At the rev-vdW-DF2//r²SCAN+rVV10 level, the reaction Ru(tmm)(CO)3 → Ru(tmm)(CO)2* + CO (Ru(tmm)(CO)3 = tricarbonyl(trimethylenemethane)ruthenium) at a full inhibitor layer of aniline (bound by aniline → C6H6N* + H*; 1.4 per nm²) on dried amorphous SiO2 surface exposing strained Si sites (free OH density 1.4 nm⁻²) (1.45 nm² of surface per supercell) (remark: not checked against measurements; one patch of a glass that a learned potential made; the slab has a lower form) shows an E(adsorbed products) − E(separated reactants) of 0.76 eV and a reaction energy between isolated reactants and isolated products of 0.85 eV. According to optB88-vdW//rev-vdW-DF2, the reaction Al(N(CH3)2)2* + TaF5* → Al(N(CH3)2)2F* + TaF4* on Al-terminated Al3Ta(110) (remark: this method puts whole depositions too far uphill) has a reaction energy for separately adsorbed reactants and products of -0.91 eV. According to RPBE//rev-vdW-DF2, the reaction Cu(CH3N(CH3)CH2CH(CH2)O)(dmap)* → Cu(dmap)* + CH3N(CH3)CH2CH(CH2)O* on Al-terminated θ-CuAl2(001) (dmap: 1-dimethylamino-2-propoxide) (remark: this method puts whole depositions too far uphill; a bond is so stretched that an adsorbate may be little more than its pieces; the surface itself rearranges) has a reaction energy for separately adsorbed reactants and products of -1.45 eV. According to RPBE//rev-vdW-DF2, the reaction Ru(Cp)* + O* → Ru(cyclo[CCHCHCHCH])* + OH* on Ru(0001) (remark: this method puts whole depositions too far uphill) has a reaction energy for separately adsorbed reactants and products of 1.23 eV. According to rev-vdW-DF2//r²SCAN+rVV10, the reaction Ru(tmm)(CO)3 → Ru(tmm)(CO)2* + CO (Ru(tmm)(CO)3 = tricarbonyl(trimethylenemethane)ruthenium) on amorphous-like RuO2 layer on Ru(0001) with 3.8 surface OH per nm² (modelling Ru's native oxide) (1.57 nm² of surface per supercell) (remark: not checked against measurements; its electronic state is in doubt; one patch of a glass that a learned potential made; other bonds change too) has a reaction energy between isolated reactants and isolated products of 0.71 eV. According to rev-vdW-DF2//r²SCAN+rVV10, the reaction Hf(NMe2)4 → C8H23HfN4* + H* (by C-H scission; Hf(NMe2)4 = tetrakis(dimethylamido)hafnium) at a full inhibitor layer of ethanethiol (bound by EtSH → C2H5S* + ½ H2; 6.1 per nm²) on bare W(110) (1.48 nm² cell) (remark: not checked against measurements; other bonds change too; the inhibitors move aside, over an unknown barrier) has an E(adsorbed products) − E(separated reactants) of 1.70 eV. At the r²SCAN+rVV10 level, the reaction [C5H13O2Si]* + Ru(tmm)(CO)3 → [C5H13O2Si]Ru(tmm)(CO)2* + CO (Ru(tmm)(CO)3 = tricarbonyl(trimethylenemethane)ruthenium) at a full inhibitor layer of trimethoxy(propyl)silane (bound by Si(nPr)(OMe)3 + H* → SiC5H13O2* + CH4O; 1.6 per nm²) on amorphous Ta2O5 surface with an OH density of 4.7 nm⁻² (1.27 nm² of surface per supercell) (remark: not checked against measurements; one patch of a glass that a learned potential made; the slab has a lower form) shows an E(adsorbed products) − E(separated reactants) of 0.92 eV and a reaction energy between isolated reactants and isolated products of 1.09 eV. According to r²SCAN on r²SCAN+rVV10 geometries, the reaction Si-Si + HF → Si-F + H-Si of one molecule with one Si-Si bond in Si52N56H16 model of Si-rich a-SiN:H with 13% hydrogen content (lowest of all such bonds tested) (remark: the same calculation in r2SCAN+rVV10 missed its lab check on reaction energies; the glass is a bond-switching model) has an E(product) − E(empty glass) − E(free molecule) of -1.63 eV. At the optB88-vdW//r²SCAN+rVV10 level, the reaction N-H* + SiH3Cl → N-SiH2Cl* + H2 on amorphous Si3N4, surface groups: 4.3 NH2/nm² + 4.3 NH/nm² (1.16 nm² of surface per supercell) (remark: not checked against measurements; its edge-sharing tetrahedra may be unusually reactive; one patch of a glass that a learned potential made; other bonds change too; the slab has a lower form) shows an E(adsorbed products) − E(separated reactants) of -1.27 eV, a reaction energy between isolated reactants and isolated products of -1.14 eV and an energy required to desorb the gaseous product of 0.13 eV. According to r²SCAN+rVV10//rev-vdW-DF2, decomposition of adsorbed Hf(NH2)I2 to adsorbed HfI2 and adsorbed NH2 on Hf/N-terminated HfN(100) (remark: this method puts whole depositions too far uphill; the program warned about an electronic state) has a reaction energy for separately adsorbed reactants and products of 0.67 eV. According to PBE0-D3(BJ) on r²SCAN+rVV10 geometries, the reaction Si-O + H2O → Si-OH + H-O of one molecule with one Si-O bond in amorphous SiO_x network with stoichiometry x = 1.75 (represented by Si40O70) (scission of a representative 1.62 Å bond, with 4 O around the attacked silicon and 2 Si subtending 125° at the leaving oxygen) (remark: the same calculation in r2SCAN+rVV10 missed its lab check on reaction energies; the glass is a bond-switching model) has an E(product) − E(empty glass) − E(free molecule) of 0.66 eV. At the optB88-vdW//rev-vdW-DF2 level, decomposition of adsorbed Al(C2H5)I to adsorbed AlI and adsorbed C2H5 on Al/Sc-terminated Al3Sc(111) (remark: this method puts whole depositions too far uphill) shows a reaction energy for separately adsorbed reactants and products of 0.39 eV. At the rev-vdW-DF2 on r²SCAN+rVV10 geometries level, the reaction Hf-N + HF → Hf-F + H-N of one molecule with one Hf-N bond in amorphous Hf2Si2O5N2 (at one 2.22 Å bond picked as typical, with the attacked Hf bonded to 3 O and 4 N, and the leaving N to 4 Hf at angles of 94°, 112° and 113° to the bond) (remark: the same calculation in r2SCAN+rVV10 missed its lab check on reaction energies; a learned potential made the glass; other bonds change too; the search is unsure in glasses with a metal; the molecule splits at another bond first; the attacked bond doesn't fully break) shows an E(product) − E(empty glass) − E(free molecule) of -0.52 eV. At the optB88-vdW//rev-vdW-DF2 level, the reaction AlH2F* → AlH2* + F* on Al/Rh-terminated RhAl(110) (remark: this method puts whole depositions too far uphill) shows a reaction energy for separately adsorbed reactants and products of 1.08 eV. According to HSE06-D3(BJ)//r²SCAN+rVV10, the reaction Hf(NEtMe)4 → HfC12H32N4(H)* (in which the surface's O-H bond parts, with what it took from the surface in brackets; Hf(NEtMe)4 = tetrakis(ethylmethylamido)hafnium) at a full inhibitor layer of butylphosphonic acid (bound by BuPO3H2 + OH* → PC4H10O3* + H2O; 3.3 per nm²) on amorphous HfO2 surface with an OH density of 6.7 nm⁻² (1.19 nm² of surface per supercell) (remark: not checked against measurements; one patch of a glass that a learned potential made) has an E(adsorbed products) − E(separated reactants) of 0.01 eV. At the rev-vdW-DF2 level, the surface reaction CH3CHO_ads → CH3CO_ads + H_ads on single-crystal Mo(110) (remark: not checked against measurements) shows a reaction energy for separately adsorbed reactants and products of -0.57 eV. At the r²SCAN+rVV10 level, the etch step *Ir + *F → IrF(g) (the Ir is an adatom, and takes F from the terrace) on F-covered Ir(111) (1.0 F atoms per nm² on the terrace) (periodic surface cell, 1.02 nm² in area) (remark: not checked against measurements; another form of the site takes a further ligand with no barrier; the open-shell product is less sure) shows a ΔE_rxn including desorption of the products of 4.74 eV. According to rev-vdW-DF2, the reaction MoH2Cp2* → MoH2(cyclo[CCHCHCHCH])(Cp)* + H* on Si-terminated hexagonal MoSi2(10-11) (remark: this method puts whole depositions too far uphill) has a reaction energy for separately adsorbed reactants and products of -1.47 eV. At the RPBE//rev-vdW-DF2 level, the reaction Ni(tmeda)Cl2* → Ni(tmeda)Cl* + Cl* on Ni/Si-terminated NiSi(111) (tmeda: tetramethylethylenediamine) (remark: this method puts whole depositions too far uphill; may be bound too weakly, as this method favours another spin) shows a reaction energy for separately adsorbed reactants and products of -1.81 eV. According to r²SCAN+rVV10//rev-vdW-DF2, the elementary step *AlCl → *Al + *Cl on Co(0001) (remark: this method puts whole depositions too far uphill) has a reaction energy for separately adsorbed reactants and products of 0.56 eV. At the r²SCAN+rVV10//rev-vdW-DF2 level, the reaction Al(N(CH3)2)(C2H5)2* → Al(N(CH3)2)(C2H5)* + C2H5* on Al-terminated Al3Ti(110) (remark: this method puts whole depositions too far uphill) shows a reaction energy for separately adsorbed reactants and products of -0.18 eV. According to PBE0-D3(BJ) on r²SCAN+rVV10 geometries, the reaction Si-N + H2 → Si-H + H-N of one molecule with one Si-N bond in SiBCN glass (H atomic fraction 8%, model stoichiometry Si28B24N54C8H10) (for one 1.97 Å bond chosen for a low-energy transition state, attacked Si bonded to 4 N, leaving N bonded to 1 B and 3 Si at 82°, 106° and 126° to that bond) (remark: the same calculation in r2SCAN+rVV10 missed its lab check on reaction energies; the glass is a bond-switching model; this glass's gap and easiest reactions may be those of defects) has an E(product) − E(empty glass) − E(free molecule) of -0.25 eV. At the optB88-vdW//rev-vdW-DF2 level, the reaction Al(CH2CHCH2)(N(CH3)2)2* → Al(CH2CHCH2)(N(CH3)2)* + N(CH3)2* on Al/Ir-terminated IrAl(110) (remark: this method puts whole depositions too far uphill) shows a reaction energy for separately adsorbed reactants and products of 0.41 eV. At the rev-vdW-DF2 level, the reaction N2* → 2 N* on Si-terminated CoSi2(111) precovered with 16.1 Si per nm² (1.12 nm² cell) (remark: not checked against measurements; the surface itself rearranges; the products may have a lower form, or attract) shows a reaction energy for separately adsorbed reactants and products of 0.35 eV.